Relaxed structures from a DFT study of interstitial Cu in MgZnSe2 (P-4m2)

They can include metastable forms and reference structures, such as a clean host or a free molecule. Learned potentials proposed many of the starting structures, and made any amorphous part.

A periodic cell (CuMg12Se24Zn12, charge +1), relaxed in r2SCAN+rVV10:
49
Lattice="-4.0806 -8.1612 -5.8158 4.0806 -8.1612 5.8158 -8.1612 4.0806 5.8158" pbc="T T T"
Cu -4.06 -8.144 -2.915
Zn -6.183 -6.053 -2.932
Se -2.05 -12.236 -1.548
Se -6.118 -8.15 -1.542
Se -2.032 -8.126 -1.528
Se -6.121 -4.06 -1.53
Se -2.052 -4.037 -1.539
Mg -8.189 -8.15 0.03
Mg -8.164 -4.064 -0.013
Mg -4.086 -4.071 -0.008
Mg -4.08 -8.147 0.068
Se -0.004 -14.266 1.497
Se -4.079 -10.209 1.515
Se -0.01 -10.21 1.507
Se -8.136 -6.097 1.515
Se -4.085 -6.091 1.526
Se -0.01 -6.075 1.504
Se -8.147 -2.031 1.514
Se -4.097 -2.022 1.497
Se -0.002 -2.018 1.492
Zn -6.117 -10.196 2.893
Zn -2.045 -10.187 2.896
Zn -10.15 -6.14 2.887
Zn -6.108 -6.113 2.923
Zn -2.043 -6.115 2.896
Zn -2.096 -2.085 2.882
Zn -10.157 -1.955 2.891
Zn -6.117 -2.034 2.906
Se 2.017 -8.139 4.239
Se -6.103 -12.235 4.266
Se -6.102 -8.163 4.277
Se -2.042 -8.151 4.268
Se -6.134 -4.067 4.286
Se -2.04 -4.077 4.279
Se -6.09 0.021 4.266
Mg -8.153 -8.11 5.745
Mg -8.147 -0.014 5.739
Mg -4.068 -8.153 5.806
Mg -0.003 -8.153 5.779
Mg -4.083 -4.073 5.796
Mg -0.002 -4.067 5.796
Mg -8.118 -4.062 5.859
Se -4.074 -6.111 7.316
Se -0.01 -6.117 7.303
Se -4.069 -2.038 7.322
Zn -6.114 -6.095 8.674
Zn -2.043 -6.104 8.696
Zn -6.118 -2.019 8.679
Mg -4.092 -4.06 11.52

A periodic cell (CuMg12Se24Zn12, charge +3, atomic moments summing to 1.4 μB), relaxed in r2SCAN+rVV10 with forces of up to 0.11 eV/Å left:
49
Lattice="-4.0806 -8.1612 -5.8158 4.0806 -8.1612 5.8158 -8.1612 4.0806 5.8158" pbc="T T T"
Cu -4.002 -8.169 -2.907
Zn -6.184 -6.036 -2.936
Se -6.055 -8.165 -1.574
Se -2.038 -12.264 -1.547
Se -2.021 -8.157 -1.538
Se -6.09 -4.074 -1.537
Se -2.016 -4.054 -1.536
Mg -8.148 -8.171 0.037
Mg -8.139 -4.073 -0.021
Mg -4.058 -4.087 -0.007
Mg -4.056 -8.159 0.122
Se 0.025 -14.325 1.519
Se 0.009 -10.251 1.526
Se -4.055 -10.236 1.526
Se -8.114 -6.109 1.509
Se -4.07 -6.091 1.545
Se 0.007 -6.075 1.521
Se -8.116 -2.035 1.507
Se -4.086 -2.035 1.497
Se 0.012 -2.009 1.512
Zn -6.095 -10.213 2.888
Zn -2.028 -10.204 2.901
Zn -10.1 -6.198 2.882
Zn -6.1 -6.126 2.926
Zn -2.027 -6.127 2.9
Zn -2.11 -2.13 2.877
Zn -10.089 -1.955 2.888
Zn -6.098 -2.044 2.907
Se -6.067 -12.252 4.244
Se -2.027 -8.165 4.247
Se 2.018 -8.16 4.222
Se -6.085 -8.181 4.26
Se -6.134 -4.078 4.277
Se -2.039 -4.094 4.276
Se -6.036 0.011 4.251
Mg -8.127 -8.135 5.73
Mg -8.092 -0.034 5.722
Mg -4.049 -8.151 5.79
Mg 0.002 -8.168 5.774
Mg -4.082 -4.09 5.809
Mg 0.004 -4.083 5.797
Mg -8.084 -4.084 5.893
Se -4.055 -6.128 7.328
Se 0.012 -6.135 7.3
Se -4.049 -2.052 7.33
Zn -6.086 -6.121 8.679
Zn -2.015 -6.118 8.685
Zn -6.091 -2.04 8.676
Mg -4.07 -4.083 11.453

A periodic cell (CuMg12Se24Zn12, charge -1), relaxed in r2SCAN+rVV10:
49
Lattice="-4.0806 -8.1612 -5.8158 4.0806 -8.1612 5.8158 -8.1612 4.0806 5.8158" pbc="T T T"
Zn -6.304 -6.118 -2.779
Se -2.043 -8.118 -1.561
Se -2.041 -4.101 -1.587
Se -2.021 -12.236 -1.515
Se -6.199 -4.035 -1.464
Se -6.149 -8.19 -1.447
Mg -4.075 -4.052 -0.058
Mg -4.056 -12.239 0.033
Mg -4.062 -8.167 0.011
Mg -0.023 -4.07 -0.017
Mg -8.304 -3.942 -0.007
Mg -8.151 -8.152 0.115
Se -0.028 -10.209 1.503
Se -4.029 -6.075 1.467
Se 0.003 -6.118 1.519
Se -8.18 -6.013 1.483
Se -3.981 -2.047 1.522
Se 0.033 -2.017 1.515
Se -0.224 -14.273 1.641
Se -4.131 -10.2 1.568
Se -7.927 -2.021 1.662
Zn -10.192 -2.031 2.711
Zn -6.104 -5.934 2.787
Zn -2.063 -10.209 2.892
Zn -10.173 -6.105 2.919
Zn -2.03 -6.126 2.913
Zn 2.043 -6.126 2.915
Zn -1.972 -2.03 2.923
Zn -5.924 -2.031 3.034
Zn -6.135 -10.22 3.123
Se -6.159 -12.49 4.156
Se -6.143 -7.939 4.153
Se -2.056 -8.172 4.287
Se 2.069 -8.183 4.276
Se -2.007 -4.085 4.303
Se -6.055 -4.067 4.359
Se -6.076 -0.014 4.378
Mg -8.098 -12.173 5.816
Cu -6.156 -10.195 5.801
Mg -4.167 -8.298 5.753
Mg -8.098 -8.215 5.813
Mg 0.017 -8.195 5.779
Mg -8.163 -4.078 5.79
Mg -4.022 -4.102 5.874
Se -4.142 -6.233 7.248
Se -0.044 -6.172 7.297
Se -4.048 -2.061 7.409
Zn -2.116 -6.323 8.603
Zn -6.127 -6.132 8.686

A periodic cell (CuMg12Se24Zn12, atomic moments summing to 0.6 μB), relaxed in r2SCAN+rVV10 with forces of up to 0.14 eV/Å left:
49
Lattice="-4.0806 -8.1612 -5.8158 4.0806 -8.1612 5.8158 -8.1612 4.0806 5.8158" pbc="T T T"
Zn -6.205 -6.13 -2.849
Se -2.038 -4.087 -1.557
Se -2.054 -12.234 -1.528
Se -6.128 -8.182 -1.498
Se -2.045 -8.147 -1.541
Se -6.123 -4.062 -1.516
Mg -4.085 -12.234 0.011
Mg -0.025 -12.22 -0.005
Mg -8.153 -8.168 0.041
Mg -4.075 -8.165 0.005
Mg -0.008 -8.148 -0.01
Mg -8.154 -4.085 0.003
Mg -4.064 -4.078 -0.02
Mg -0.012 -4.082 -0.009
Mg -0.027 -0.021 -0.005
Se -0.057 -14.282 1.524
Se -4.106 -10.199 1.544
Se -0.025 -10.189 1.515
Se -8.158 -6.106 1.527
Se -4.046 -6.11 1.502
Se 0.002 -6.115 1.521
Se -8.099 -2.035 1.538
Se -4.039 -2.043 1.511
Se 0.009 -2.046 1.521
Zn -2.059 -10.192 2.898
Zn 2.021 -10.206 2.888
Zn -10.195 -6.112 2.908
Zn -2.025 -6.11 2.914
Zn 2.039 -6.117 2.906
Zn -6.091 -6.032 2.86
Zn -10.199 -2.04 2.862
Zn -2.018 -2.046 2.909
Zn -6.125 -10.209 2.978
Zn -6.017 -2.043 2.968
Se -6.126 -12.315 4.291
Se -2.037 -8.156 4.286
Se 2.036 -8.168 4.271
Se -6.126 -8.099 4.287
Se -6.104 -4.077 4.322
Se -2.041 -4.078 4.303
Se -6.107 -0.012 4.327
Cu -6.131 -10.203 5.8
Mg -4.068 -8.157 5.802
Mg 0.009 -8.171 5.8
Mg -4.066 -4.079 5.842
Se -4.107 -6.14 7.325
Se -0.011 -6.134 7.318
Se -4.066 -2.047 7.375
Zn -2.057 -6.219 8.678

A periodic cell (CuMg12Se24Zn12, charge +2, atomic moments summing to 0.7 μB), relaxed in r2SCAN+rVV10:
49
Lattice="-4.0806 -8.1612 -5.8158 4.0806 -8.1612 5.8158 -8.1612 4.0806 5.8158" pbc="T T T"
Cu -4.061 -8.143 -2.921
Zn -6.199 -6.029 -2.934
Se -2.056 -12.245 -1.546
Se -6.098 -8.158 -1.549
Se -2.051 -8.129 -1.526
Se -6.117 -4.061 -1.533
Se -2.049 -4.032 -1.535
Mg -8.192 -8.155 0.038
Mg -8.161 -4.059 -0.014
Mg -4.087 -4.07 -0.004
Mg -4.084 -8.144 0.114
Se 0.015 -14.292 1.518
Se -4.079 -10.219 1.523
Se -0.018 -10.219 1.519
Se -8.136 -6.096 1.513
Se -4.087 -6.079 1.539
Se -0.015 -6.059 1.522
Se -8.13 -2.02 1.506
Se -4.109 -2.021 1.497
Se -0.015 -1.996 1.516
Zn -6.119 -10.199 2.89
Zn -2.054 -10.187 2.898
Zn -10.126 -6.167 2.884
Zn -6.115 -6.112 2.926
Zn -2.052 -6.113 2.901
Zn -2.138 -2.116 2.883
Zn -6.117 -2.031 2.918
Zn -10.1 -1.932 2.886
Se 2.004 -8.146 4.228
Se -6.087 -12.237 4.253
Se -6.099 -8.166 4.266
Se -2.041 -8.151 4.256
Se -6.144 -4.067 4.284
Se -2.053 -4.081 4.288
Se -6.08 0.03 4.261
Mg -8.143 -8.102 5.723
Mg -8.135 -0.018 5.722
Mg -0.012 -8.154 5.776
Mg -4.066 -8.138 5.792
Mg -4.102 -4.073 5.806
Mg -0.012 -4.069 5.802
Mg -8.11 -4.055 5.87
Se -4.076 -6.111 7.321
Se -0.008 -6.121 7.305
Se -4.069 -2.036 7.327
Zn -6.107 -6.102 8.667
Zn -2.043 -6.102 8.688
Zn -6.11 -2.026 8.671
Mg -4.085 -4.062 11.461

A periodic cell (CuMg12Se24Zn12, charge +2, atomic moments summing to 0.7 μB), relaxed in r2SCAN+rVV10 with forces of up to 0.17 eV/Å left:
49
Lattice="-4.0806 -8.1612 -5.8158 4.0806 -8.1612 5.8158 -8.1612 4.0806 5.8158" pbc="T T T"
Zn -6.147 -6.136 -2.967
Se -2.05 -12.246 -1.557
Se -6.159 -8.169 -1.594
Se -6.163 -4.1 -1.595
Se -2.043 -8.128 -1.527
Se -2.036 -4.139 -1.518
Mg -4.176 -8.257 -0.061
Mg -8.195 -4.064 -0.066
Mg -4.172 -4.029 -0.056
Cu -2.051 -6.175 -0.007
Se -4.058 -6.149 1.449
Se -0.02 -14.287 1.488
Se -0.003 -10.251 1.514
Se -4.097 -10.24 1.487
Se -8.171 -6.101 1.475
Se -0.033 -6.115 1.47
Se -8.152 -2.046 1.482
Se -4.098 -2.043 1.492
Se -0.023 -2.002 1.521
Zn -10.204 -6.217 2.796
Zn -10.2 -2.048 2.762
Zn -6.136 -10.233 2.86
Zn -2.066 -10.221 2.855
Zn -6.217 -6.143 2.926
Zn -2.08 -2.058 2.875
Zn -6.131 -2.036 2.872
Zn -2.05 -6.141 2.954
Se -6.154 -12.248 4.242
Se -6.117 -8.186 4.221
Se -2.063 -8.195 4.239
Se -6.083 -4.094 4.225
Se -2.044 -4.09 4.245
Se -6.11 -0.004 4.237
Se 2.001 -8.176 4.255
Mg -8.142 -8.184 5.756
Mg -4.099 -8.172 5.771
Mg -0.044 -8.167 5.788
Mg -8.072 -4.157 5.777
Mg -4.07 -4.118 5.787
Mg -0.02 -4.113 5.776
Mg -4.091 0 5.772
Mg -8.082 0.08 5.784
Se -4.074 -6.154 7.321
Se -0.015 -6.135 7.299
Se -4.088 -2.053 7.28
Zn -6.103 -6.075 8.636
Zn -2.026 -6.12 8.694
Zn -6.016 -2.048 8.737
Mg -4.093 -4.073 11.58

A periodic cell (CuMg12Se24Zn12, charge +1), relaxed in r2SCAN+rVV10:
49
Lattice="-4.0806 -8.1612 -5.8158 4.0806 -8.1612 5.8158 -8.1612 4.0806 5.8158" pbc="T T T"
Mg -4.114 -8.137 -5.774
Zn -2.076 -10.176 -2.856
Zn -6.121 -6.103 -2.869
Zn -2.063 -6.102 -2.874
Se -2.046 -12.232 -1.503
Se -6.135 -8.139 -1.49
Se -2.074 -8.138 -1.493
Se -6.15 -4.064 -1.496
Se -2.08 -4.064 -1.498
Mg -4.076 -12.255 0.027
Mg -0.02 -12.245 0.034
Mg -0.065 -8.205 0.03
Mg -4.103 -8.141 0.031
Mg -8.168 -4.052 0.04
Mg -4.116 -4.041 0.022
Mg -0.083 -4.007 0.04
Mg -8.129 -8.085 0.055
Se -4.085 -10.197 1.528
Se -4.106 -6.087 1.546
Se 0.003 -6.11 1.522
Se -0.013 -14.268 1.559
Se -0.008 -10.211 1.554
Se -8.184 -6.071 1.592
Se -8.179 -2.023 1.569
Se -4.096 -2.017 1.56
Se -0.022 -2.005 1.571
Zn -2.051 -10.207 2.92
Zn 2.021 -10.192 2.942
Zn -6.132 -6.164 2.912
Zn -6.134 -2.017 2.904
Zn -2.064 -2.008 2.94
Zn -6.043 -10.195 2.98
Zn -2.125 -6.115 2.978
Zn 2.04 -6.106 2.967
Se -6.145 -12.225 4.34
Se -6.132 -8.156 4.331
Se -2.04 -8.161 4.3
Se 2.028 -8.151 4.31
Se -2.022 -4.068 4.3
Se -6.124 -4.044 4.365
Se -6.139 0 4.37
Mg -4.07 -8.169 5.839
Mg -0.009 -8.15 5.837
Mg -4.029 -4.137 5.85
Cu -6.14 -2.009 5.871
Se -4.085 -2.04 7.335
Se -4.086 -6.149 7.391
Se -0.001 -6.126 7.38
Zn -2.036 -6.04 8.716

A periodic cell (CuMg12Se24Zn12, charge +1), relaxed in r2SCAN+rVV10 with forces of up to 0.15 eV/Å left:
49
Lattice="-4.0806 -8.1612 -5.8158 4.0806 -8.1612 5.8158 -8.1612 4.0806 5.8158" pbc="T T T"
Zn -6.099 -6.107 -2.954
Zn -2.041 -10.233 -2.886
Se -6.135 -4.106 -1.552
Se -2.004 -4.104 -1.564
Se -2.049 -12.279 -1.535
Se -6.123 -8.182 -1.546
Se -2.072 -8.184 -1.533
Mg -4.067 -4.256 -0.113
Mg -4.058 -8.261 0.04
Mg -0.042 -4.158 0.039
Mg -8.167 -4.092 -0.022
Mg -8.163 -8.134 0.119
Se -4.043 -2.136 1.376
Se 0.01 -14.313 1.505
Se -4.098 -10.301 1.516
Se -0.002 -10.239 1.497
Se -4.099 -6.188 1.503
Se 0.005 -6.191 1.516
Se 0.036 -2.075 1.489
Se -8.174 -2.047 1.49
Se -8.166 -6.083 1.553
Zn -1.97 -2.174 2.847
Zn -6.162 -2.148 2.831
Zn -6.126 -10.222 2.909
Zn -2.039 -10.236 2.863
Zn -6.119 -6.152 2.91
Zn -2.048 -6.178 2.866
Zn -10.201 -2.074 2.893
Cu -4.116 -0.661 3.236
Se -2.08 -8.206 4.247
Se -6.131 -12.252 4.293
Se -6.132 -8.186 4.277
Se 2.052 -8.188 4.258
Se -6.119 -4.106 4.273
Se -2.048 -4.145 4.263
Se -6.133 0.007 4.288
Mg -0.019 -8.167 5.697
Mg -8.168 -8.195 5.795
Mg -4.097 -8.162 5.792
Mg 4.066 -8.183 5.798
Mg -0.005 -4.162 5.794
Mg -8.176 -4.128 5.784
Mg -4.081 -4.082 5.794
Se -0.018 -6.219 7.346
Se -4.091 -6.126 7.311
Se -4.077 -2.065 7.336
Zn -6.129 -6.135 8.688
Zn -2.084 -6.082 8.703
Zn -6.114 -2.064 8.71

A periodic cell (CuMg12Se24Zn12, atomic moments summing to 0.5 μB), relaxed in r2SCAN+rVV10 with forces of up to 0.13 eV/Å left:
49
Lattice="-4.0806 -8.1612 -5.8158 4.0806 -8.1612 5.8158 -8.1612 4.0806 5.8158" pbc="T T T"
Zn -5.947 -6.182 -2.927
Se -2.066 -12.235 -1.7
Se -6.09 -8.172 -1.539
Se -2.005 -8.187 -1.541
Se -2.002 -4.065 -1.549
Se -6.074 -4.051 -1.442
Mg -4.037 -8.175 -0.021
Mg -8.147 -8.149 -0.028
Mg -8.176 -4.057 -0.01
Mg -3.989 -4.088 0.026
Mg -0.329 -12.228 0.161
Se 0.148 -14.333 1.515
Se -4.14 -10.201 1.55
Se 0.093 -10.124 1.539
Se -4.116 -6.151 1.514
Se -8.135 -6.107 1.475
Se -0.039 -6.127 1.468
Se -8.105 -2.017 1.5
Se -4.047 -1.997 1.471
Se 0.005 -2.022 1.458
Cu -2.707 -12.21 2.013
Zn -10.186 -6.091 2.811
Zn -2.016 -2.018 2.845
Zn -1.924 -10.057 2.9
Zn -6.149 -6.168 2.936
Zn -2.063 -6.109 2.859
Zn -10.093 -2.051 2.924
Zn -6.068 -2.025 2.867
Zn -6.194 -10.124 2.952
Se -6.099 -12.231 4.245
Se -6.092 -4.071 4.234
Se -2.086 -4.059 4.219
Se -2.091 -8.1 4.313
Se 2.052 -8.104 4.281
Se -6.096 0.002 4.269
Se -6.311 -8.139 4.392
Mg -0.001 -4.038 5.63
Mg -8.127 -12.233 5.76
Mg -4.188 -8.149 5.791
Mg 0.004 -8.113 5.777
Mg -8.111 -4.074 5.763
Mg -4.087 -4.081 5.791
Mg -8.132 0.002 5.787
Se -4.061 -6.113 7.313
Se -0.003 -6.061 7.318
Se -4.08 -2.038 7.285
Zn -6.137 -2.053 8.615
Zn -6.05 -6.07 8.732
Zn -2.043 -6.126 8.695

A periodic cell (CuMg12Se24Zn12, atomic moments summing to 0.5 μB), relaxed in r2SCAN+rVV10 with forces of up to 0.16 eV/Å left:
49
Lattice="-4.0806 -8.1612 -5.8158 4.0806 -8.1612 5.8158 -8.1612 4.0806 5.8158" pbc="T T T"
Zn -6.107 -6.066 -2.919
Se -2.026 -12.301 -1.566
Se -1.93 -8.009 -1.562
Se -2.041 -4.033 -1.572
Se -6.172 -8.072 -1.539
Se -6.075 -4.071 -1.517
Mg -4.041 -8.46 -0.197
Mg -8.181 -8.141 0.002
Mg -4.038 -4.192 0.001
Mg -8.133 -4.077 -0.028
Mg -4.06 -12.271 0.118
Se -4.059 -6.315 1.396
Se 0.006 -2.011 1.35
Se 0.011 -14.236 1.502
Se 0.008 -10.154 1.49
Se -8.134 -6.102 1.517
Se 0.038 -6.102 1.489
Se -4.053 -2.106 1.485
Se -8.123 -2.023 1.472
Se -4.045 -10.239 1.629
Zn -6.04 -6.152 2.841
Zn -2.057 -6.213 2.81
Zn -10.157 -1.942 2.841
Zn -6.11 -10.203 2.929
Zn -1.984 -10.193 2.944
Zn -10.146 -5.916 2.87
Zn -6.09 -2.06 2.862
Zn -2.077 -1.913 2.891
Cu 0.051 -2.86 3.683
Se 2.051 -8.16 4.247
Se -1.991 -4.172 4.208
Se -6.037 -4.106 4.229
Se -6.101 -0.032 4.249
Se -6.097 -12.261 4.273
Se -6.12 -8.152 4.281
Se -2.003 -8.163 4.29
Mg -8.151 -12.146 5.748
Mg -8.152 -0.025 5.728
Mg 0.035 -8.206 5.796
Mg -8.157 -8.111 5.802
Mg -4.059 -8.143 5.775
Mg -4.015 -4.082 5.774
Mg -8.066 -4.043 5.77
Se 0.014 -6.184 7.345
Se -4.056 -6.111 7.311
Se -4.026 -2.05 7.296
Zn -6.105 -6.097 8.675
Zn -2.034 -6.142 8.711
Zn -6.073 -2.075 8.668

A periodic cell (CuMg12Se24Zn12, charge -1), relaxed in r2SCAN+rVV10:
49
Lattice="-4.0806 -8.1612 -5.8158 4.0806 -8.1612 5.8158 -8.1612 4.0806 5.8158" pbc="T T T"
Zn -6.105 -6.133 -2.929
Se -2.102 -12.246 -1.751
Se -2.049 -8.175 -1.524
Se -6.125 -8.146 -1.524
Se -2.05 -4.046 -1.536
Se -6.106 -4.151 -1.39
Mg -8.162 -8.135 -0.001
Mg -4.094 -8.086 0.01
Mg -4.055 -4.068 0.036
Mg -0.033 -4.065 0
Mg -8.195 -4.046 -0.018
Mg -3.904 -12.201 0.068
Mg -0.291 -12.229 0.07
Se 0.093 -14.335 1.55
Se -8.174 -6.084 1.506
Se -0.108 -6.109 1.488
Se -8.136 -2.008 1.523
Se -4.043 -2.016 1.539
Se -0.047 -2.006 1.481
Se -4.202 -10.053 1.58
Se 0.055 -10.084 1.554
Se -4.094 -6.08 1.587
Zn -2.096 -11.835 1.954
Cu -2.044 -9.422 2.533
Zn -10.236 -6.087 2.826
Zn -6.217 -10.09 2.948
Zn -6.162 -6.117 2.933
Zn -10.147 -2.04 2.925
Zn -6.088 -2.01 2.891
Zn 2.032 -10.103 2.955
Zn -2.07 -6.023 3
Zn -2.022 -2.026 2.951
Se -6.142 -12.208 4.256
Se 2.004 -8.073 4.322
Se -6.103 -4.044 4.274
Se -6.142 -0.001 4.321
Se -6.296 -8.102 4.387
Se -2.11 -8.005 4.389
Se -1.959 -4.01 4.375
Mg -8.16 -12.21 5.787
Mg -4.186 -8.118 5.82
Mg -0.052 -8.133 5.832
Mg -8.151 -4.058 5.784
Mg -4.059 -4.076 5.805
Se -4.122 -2.034 7.304
Se -4.126 -6.089 7.365
Se -0.089 -6.148 7.39
Zn -6.197 -2.057 8.6
Zn -2.102 -6.14 8.73

A periodic cell (CuMg12Se24Zn12, atomic moments summing to 0.5 μB), relaxed in r2SCAN+rVV10 with forces of up to 0.12 eV/Å left:
49
Lattice="-4.0806 -8.1612 -5.8158 4.0806 -8.1612 5.8158 -8.1612 4.0806 5.8158" pbc="T T T"
Zn -6.111 -6.232 -2.833
Se -2.091 -12.223 -1.632
Se -6.128 -8.222 -1.483
Se -2.061 -8.146 -1.538
Se -2.046 -4.055 -1.539
Se -6.123 -4.194 -1.413
Mg -4.058 -12.2 -0.015
Mg -0.113 -12.214 -0.017
Mg -8.185 -8.138 0.011
Mg -4.073 -8.11 0.011
Mg -8.216 -4.056 0.002
Mg -4.046 -4.055 0.02
Se 0.003 -14.272 1.544
Se 0.011 -10.134 1.545
Se -8.181 -6.093 1.522
Se -4.091 -6.085 1.55
Se -0.064 -6.093 1.501
Se -8.168 -2.011 1.515
Se -4.091 -2.001 1.52
Se -0.032 -2.007 1.496
Se -4.137 -10.129 1.569
Zn -2.085 -11.79 2.033
Cu -2.047 -9.423 2.59
Zn 1.987 -6.114 2.842
Zn -6.193 -10.145 2.945
Zn -10.231 -6.084 2.864
Zn -6.144 -6.095 2.906
Zn -10.192 -2.023 2.902
Zn -6.129 -2.015 2.897
Zn -2.052 -2.031 2.891
Zn 2.041 -10.141 2.951
Zn -2.064 -6.026 2.951
Se -6.155 -12.206 4.283
Se -6.194 -8.115 4.319
Se 2.002 -8.098 4.301
Se -6.134 -4.051 4.277
Se -2.044 -4.008 4.318
Se -6.129 0.021 4.285
Se -2.079 -7.971 4.397
Mg -4.146 -8.114 5.832
Mg -0.022 -8.101 5.839
Mg 4.053 -8.123 5.803
Mg -4.101 -4.06 5.812
Mg -8.179 -4.045 5.786
Mg -8.17 0.026 5.801
Se -4.112 -2.023 7.333
Se -4.115 -6.078 7.362
Se -0.014 -6.076 7.394
Zn -2.075 -6.1 8.728

A periodic cell (CuMg12Se24Zn12, charge +2, atomic moments summing to 0.7 μB), relaxed in r2SCAN+rVV10 with forces of up to 0.13 eV/Å left:
49
Lattice="-4.0806 -8.1612 -5.8158 4.0806 -8.1612 5.8158 -8.1612 4.0806 5.8158" pbc="T T T"
Zn -6.116 -5.981 -2.959
Zn -2.058 -10.151 -2.884
Zn -2.031 -6.073 -2.871
Se -2.008 -12.21 -1.533
Se -6.131 -8.171 -1.46
Se -2.037 -8.119 -1.515
Se -6.162 -4.034 -1.493
Se -2.076 -4.036 -1.516
Mg -0.02 -16.287 0.009
Mg -3.996 -12.27 0.013
Mg 0.002 -12.229 0.031
Cu -6.123 -10.171 0.026
Mg -8.267 -8.056 0.005
Mg -0.016 -8.115 0.016
Mg -4.01 -8.033 0.026
Mg -8.21 -4.034 0.033
Mg -4.092 -4.021 0.009
Mg -0.042 -4.02 -0.006
Se -4.119 -10.156 1.531
Se -0.01 -10.166 1.524
Se -0.011 -6.055 1.534
Se -8.184 -2 1.542
Se -4.11 -1.99 1.547
Se 0.003 -1.998 1.539
Se 0 -14.271 1.568
Se -8.186 -6.072 1.552
Se -4.113 -6.034 1.58
Zn -2.048 -6.174 2.842
Zn -2.046 -1.994 2.812
Zn 2.024 -10.185 2.912
Zn -6.171 -6.087 2.938
Zn -6.156 -2.003 2.907
Zn -6.138 -10.164 3.013
Zn -1.946 -10.158 2.967
Zn 1.952 -6.097 2.976
Se -6.143 -12.223 4.298
Se -6.132 -8.116 4.31
Se -2.057 -8.115 4.315
Se 2.042 -8.139 4.278
Se -6.164 -4.034 4.282
Se -2.044 -3.995 4.346
Se -6.17 0.032 4.281
Mg -4.105 -8.138 5.836
Mg 0.016 -8.134 5.807
Mg -4.177 -4.118 5.809
Se -4.057 -2.013 7.326
Se -4.097 -6.101 7.359
Se -0.012 -6.12 7.385
Zn -2.073 -6.088 8.732

A periodic cell (CuMg12Se24Zn12, charge +2, atomic moments summing to 0.7 μB), relaxed in r2SCAN+rVV10 with forces of up to 0.31 eV/Å left:
49
Lattice="-4.0806 -8.1612 -5.8158 4.0806 -8.1612 5.8158 -8.1612 4.0806 5.8158" pbc="T T T"
Zn -6.159 -6.14 -2.95
Se -6.139 -8.17 -1.567
Se -2.059 -8.174 -1.561
Se -6.133 -4.105 -1.593
Se -2.099 -4.11 -1.616
Se -2.037 -12.289 -1.535
Mg -8.157 -4.091 -0.056
Mg -4.113 -4.102 -0.061
Mg -4.108 -8.176 -0.038
Mg -4.096 -12.262 0.069
Se -0.033 -14.339 1.492
Se -4.097 -10.191 1.492
Se -0.03 -10.175 1.501
Se -8.17 -6.136 1.478
Se -4.126 -6.133 1.474
Se -0.03 -6.116 1.507
Se -8.183 -2.073 1.485
Se -4.124 -2.062 1.455
Se -0.053 -2.054 1.458
Zn -10.155 -6.067 2.836
Cu 0.197 -4.013 2.755
Zn -10.214 -2.077 2.826
Zn -6.15 -2.054 2.847
Zn -2.159 -1.98 2.848
Zn -6.118 -10.215 2.884
Zn -2.078 -10.225 2.873
Zn -2.164 -6.218 2.879
Zn -6.147 -6.137 2.879
Se -6.1 -12.271 4.222
Se -6.152 -8.175 4.247
Se -6.082 -4.085 4.234
Se -1.986 -4.094 4.205
Se -6.108 -0.027 4.228
Se -2.086 -8.199 4.263
Se 2.012 -8.219 4.257
Mg -8.19 -0.044 5.619
Mg -8.13 -4.131 5.691
Mg -8.097 -8.173 5.848
Mg -4.125 -8.197 5.786
Mg -0.043 -8.177 5.769
Mg -4.07 -4.1 5.782
Mg -4.097 -0.013 5.771
Se -0.022 -6.169 7.308
Se -4.085 -6.141 7.284
Se -4.065 -2.055 7.293
Zn -6.116 -6.151 8.632
Zn -2.065 -6.15 8.674
Zn -6.054 -2.173 8.651
Mg -4.059 -4.038 11.482

A periodic cell (CuMg12Se24Zn12, charge +1), relaxed in r2SCAN+rVV10 with forces of up to 0.16 eV/Å left:
49
Lattice="-4.0806 -8.1612 -5.8158 4.0806 -8.1612 5.8158 -8.1612 4.0806 5.8158" pbc="T T T"
Mg -4.077 -8.15 -5.796
Zn -6.121 -6.123 -2.893
Se -2.035 -12.253 -1.497
Se -6.127 -8.164 -1.52
Se -2.02 -8.155 -1.473
Se -6.145 -4.088 -1.514
Se -2.037 -4.104 -1.463
Mg -8.153 -8.16 0.008
Mg -4.121 -8.226 0.01
Cu -2.01 -6.129 0.035
Mg -8.179 -4.063 0.01
Mg -4.141 -4.034 0.016
Se -4.077 -10.23 1.54
Se -8.158 -6.112 1.531
Se -4.057 -6.132 1.5
Se -0.006 -6.132 1.513
Se -4.077 -2.03 1.548
Se 0.004 -14.284 1.551
Se 0.004 -10.242 1.561
Se -8.149 -2.041 1.551
Se 0 -2.013 1.565
Zn -6.115 -10.23 2.912
Zn -2.052 -10.213 2.928
Zn -10.191 -6.193 2.884
Zn -10.191 -2.042 2.89
Zn -6.109 -2.037 2.926
Zn -2.048 -2.047 2.934
Zn -6.178 -6.142 2.966
Zn -2.036 -6.134 2.961
Se -6.134 -12.247 4.309
Se -6.105 -8.184 4.292
Se -2.045 -8.175 4.304
Se 2.027 -8.159 4.322
Se -6.08 -4.094 4.29
Se -2.031 -4.091 4.302
Se -6.106 -0.005 4.308
Mg -8.136 -8.181 5.829
Mg -4.079 -8.172 5.834
Mg -0.02 -8.153 5.844
Mg -8.086 -4.148 5.838
Mg -4.058 -4.117 5.836
Mg -0.004 -4.105 5.837
Mg -8.103 0.053 5.845
Se -4.063 -2.052 7.328
Se -4.068 -6.146 7.374
Se 0.002 -6.127 7.363
Zn -6.108 -6.061 8.704
Zn -2.022 -6.125 8.755
Zn -6.011 -2.045 8.785
